Simulation summary

Task: estimate the hybrid DFT (HSE06) result for a neutral Cd vacancy (V_Cd) (next to 4 Te) in Cd3S2Te6Zn5 in Cm (32-atom cell) (remark: doubtful: the run may have ended in a false, metastable or unconverged electronic or spin state).
Answer: theoretical widest gap near the Fermi level 1.030 eV and theoretical gap between filled and empty levels 0.000 eV

Task: estimate the DFT-PBEsol result for CoMoNi2Si4W in Cm.
Answer: bulk modulus 196 GPa

Task: estimate the MACE-MPA-0 (machine-learned potential) result for BaIn4O8Pb in P2/m.
Answer: transverse speed of sound in a polycrystal 2.120 km/s and elastic Debye temperature 276.3 K

Task: estimate the DFT-PBEsol result for BiHf4In in Cmmm.
Answer: volume 21.7 Å³ per atom

Task: estimate the DFT (r2SCAN) result for As4GaIn4P in Cm.
Answer: electron effective mass 0.03 electron masses

Q: What does DFT-PBEsol give for substitutional Ge on the Si site (Ge_Si) in Ca2Pd6Si in R-3m (1 in 4)?
A: The substitution energy is 0.80 eV.

Task: estimate the hybrid DFT (HSE06) result for substitutional Ga on the Au site (Ga_Au) in AuGe2Zr in C2/m (1 in 8).
Answer: density of states within about 0.4 eV of the Fermi level 0.323 states/eV per atom

Q: What does hybrid DFT (HSE06) give for the (11-20) surface of Mg6Ir2Ag in P-3m1 (6.8 Å film)?
A: The work function is 3.95 eV.

Task: estimate the MACE-MPA-0 (machine-learned potential) result for a neutral Se vacancy (Vac_Se) (site 3 of 3) in a sheet of Se3V2 (30-atom cell, V-rich) (remark: doubtful).
Answer: formation energy 0.38 eV

Q: What does DFT-PBEsol give for Ca2Ir2GaAl in C2/c?
A: The volume is 19.9 Å³ per atom.

Task: estimate the DFT-PBEsol result for a neutral Sn vacancy (V_Sn) in La9ScSn2 in P4/mmm (24-atom cell, from the pure elements).
Answer: formation energy 3.71 eV

Task: estimate the HSEsol result for the (110) surface of NbRh in Pmma (3.7 Å film).
Answer: theoretical band gap 0.00 eV
Experimentally, bulk NbRh (phase not stated) has a band gap of 0 eV (a metal, no gap).

Task: estimate the hybrid DFT (HSE06) result for a neutral Sb vacancy (V_Sb) in Pt5SbSn in P4/mmm (28-atom cell).
Answer: density of states within about 0.4 eV of the Fermi level 0.261 states/eV per atom

Q: What does DFT (r2SCAN) give for AgCsF6RbSc in R3?
A: The formation energy is -3.21 eV per atom.

Q: What does DFT-PBEsol give for As2Co2FeMn in Pmc21?
A: The magnetic moment is 0.88 μB per atom.

Task: estimate the DFT-PBEsol result for Ag3InLa3 in P-1 (remark: doubtful: it relaxed to a cell whose proportions differ from the given one's by over 8%).
Answer: formation energy -0.28 eV per atom

Q: What does DFT-PBEsol give for substitutional Ge on the Sb site (Ge_Sb) in Ba6PtSb2 in P31m (1 in 6)?
A: The substitution energy is 1.11 eV.

Task: estimate the HLE17 result for Be16O15P in Cm.
Answer: largest spin moment on one atom 0.391 μB

Q: What does rev-vdW-DF2 give for substitutional Mo on the Al site (Mo_Al) in Al6Ge5 in R-3c (1 in 24) (remark: doubtful: it includes the strain energy of another functional's geometry)?
A: The substitution energy is 2.19 eV.

Task: estimate the hybrid DFT (HSE06) result for AlGa8Pd6(0001) in R-3 (10.3 Å film).
Answer: theoretical band gap 0.00 eV

Q: What does DFT (r2SCAN) give for OP3Zr4 in Cmmm?
A: The lattice constant a is 7.262 Å, the lattice constant b is 10.26 Å, the lattice constant c is 3.640 Å, the density is 5.805 g/cm³, the mean distance to the nearest neighbour is 2.499 Å and the mean distance from Zr to its 6 nearest neighbours is 2.571 Å.

Q: What does PET-MAD-S 1.6 (machine-learned potential) give for Cu3PtZn in C2/m (remark: without LO-TO splitting)?
A: The highest zone-center phonon is 222 cm⁻¹.

Q: What does hybrid DFT (HSE06) give for HfNTa2(100) in P4/nmm (8.1 Å film)?
A: The theoretical band gap is 0.00 eV.

Q: What does DFT (r2SCAN) give for substitutional Bi on the Sb site (Bi_Sb) (5-fold site) in Ba2Pd4Sb3Sc in P-4m2 (6.67% Bi)?
A: The density of states within about 0.4 eV of the Fermi level is 0.533 states/eV per atom.

Task: estimate the optPBE-vdW result for As3La8PSe4 in C2.
Answer: density of states within about 0.4 eV of the Fermi level 0.460 states/eV per atom

Task: estimate the DFT (LDA) result for a neutral O vacancy (V_O) (next to 4 Sc) in O4Sc2Sr in Cmcm (42-atom cell, from the pure elements) (remark: doubtful: it includes the strain energy of another functional's geometry).
Answer: formation energy 7.27 eV

Q: What does hybrid DFT (HSE06) give for Cd7S2Se4Te2Zn in Imm2?
A: The energy of mixing from Cd4SSe2Te and Zn4SSe2Te in the Amm2 structure is 20.69 meV/atom.

Q: What does HISS give for Cu8P(100) in I4/mmm (7.6 Å film)?
A: The theoretical band gap is 0.00 eV.

Task: estimate the DFT (r2SCAN) result for the (11-20) surface of Ag3Al in P-6m2 (5.8 Å film) (remark: doubtful).
Answer: density of states within about 0.2 eV of the Fermi level 0.312 states/eV per atom

Task: estimate the r2SCAN+D3(BJ) result for the (100) surface of VOF in P41212 (9.2 Å film).
Answer: largest spin moment on one atom 1.715 μB

Task: estimate the hybrid DFT (HSE06) result for substitutional Ti on the Al site (Ti_Al) in Al4AsP3 in I-42m (1 in 16).
Answer: theoretical gap between filled and empty levels 1.595 eV, net spin moment of the cell 1 μB and largest spin moment on one atom 0.854 μB

Task: estimate the PET-OMat-S (machine-learned potential) result for Sb3Sc3TeY in Amm2.
Answer: formation energy -1.05 eV per atom